Calculated properties

BaAuScS<sub>3</sub> (No. 11) by DFT (r2SCAN) -> enthalpy of formation -1.7 eV per atom
Cs<sub>10</sub>O<sub>3</sub>Br<sub>4</sub> (No. 139) by r2SCAN+rVV10 -> enthalpy of formation -1.6 eV per atom
KCeNiS<sub>3</sub> (No. 63) by DFT (r2SCAN) -> enthalpy of formation -1.6 eV per atom
C<sub>14</sub>H<sub>8</sub>CuF<sub>4</sub>O<sub>5</sub> (No. 2) by r2SCAN+rVV10 -> enthalpy of formation -0.6 eV per atom
NaClF<sub>2</sub> (No. 166) by DFT (r2SCAN) -> enthalpy of formation -1.7 eV per atom
MnCu<sub>7</sub> (No. 225) by DFT (r2SCAN) -> enthalpy of formation 0.0 eV per atom
Y<sub>2</sub>Zr<sub>4</sub>Ga<sub>3</sub>C<sub>3</sub> (No. 15) by DFT (r2SCAN) -> enthalpy of formation -0.8 eV per atom
Ir<sub>3</sub>Cu (No. 12) by DFT (r2SCAN) -> enthalpy of formation 0.1 eV per atom
Tl<sub>5</sub>MnBr<sub>8</sub> (No. 5) by r2SCAN+U+rVV10 -> enthalpy of formation -0.9 eV per atom
TiV<sub>2</sub>Te<sub>6</sub> (No. 2) by r2SCAN+rVV10 -> enthalpy of formation -0.6 eV per atom
RbHg<sub>3</sub>Br<sub>7</sub> (No. 12) by r2SCAN+rVV10 -> enthalpy of formation -0.8 eV per atom
LaPdPtGe<sub>2</sub> (No. 129) by DFT (r2SCAN) -> enthalpy of formation -1.0 eV per atom
Cs<sub>2</sub>UTeI<sub>5</sub> (No. 107) by r2SCAN+U -> enthalpy of formation -1.3 eV per atom
Tl<sub>3</sub>Ca<sub>2</sub>NpTe<sub>6</sub> (No. 12) by r2SCAN+rVV10 -> enthalpy of formation -1.0 eV per atom
Mg2Rh4In2B (I4/mmm) by DFT (r2SCAN) -> enthalpy of formation -0.5 eV per atom
LaAlGe<sub>2</sub>O<sub>7</sub> (No. 14) by DFT (r2SCAN) -> enthalpy of formation -2.7 eV per atom
Ti6Ir5Zn (C2/m) by DFT (r2SCAN) -> enthalpy of formation -0.8 eV per atom
InGaS<sub>3</sub> (No. 1) by r2SCAN+rVV10 -> enthalpy of formation -0.8 eV per atom
lead hydroxide (No. 8) by DFT (r2SCAN) -> enthalpy of formation -1.1 eV per atom [experiment: Pb(OH)2 (phase not stated): formation enthalpy -515.9 kJ/mol (298 K, precipitated)]
rippite (KNbSi<sub>2</sub>O<sub>7</sub>) by DFT (r2SCAN) -> enthalpy of formation -2.9 eV per atom
InTiTaO<sub>6</sub> (No. 163) by DFT (r2SCAN) -> enthalpy of formation -2.8 eV per atom
Fr2LiEuAt6 (Fm-3m) by r2SCAN+rVV10 -> enthalpy of formation -1.3 eV per atom
tin arsenide (No. 107) by r2SCAN+rVV10 -> enthalpy of formation -0.1 eV per atom
Tl<sub>2</sub>PdF<sub>4</sub> (No. 139) by DFT (r2SCAN) -> enthalpy of formation -1.7 eV per atom